First-principles data

Ni3GeS (#26) | r2SCAN+rVV10 | ratio of the second-greatest to the greatest of the three principal plasma energies 0.77 | share of sunlight that a flat surface absorbs 43 % | transmittance of daylight through a film 10 nm thick 24 % | plasmonic quality −ε1/ε2 at 633 nm 0.04 | reflectance at 633 nm 54 % | contrast of the reflectance between polarisations at 633 nm 10 points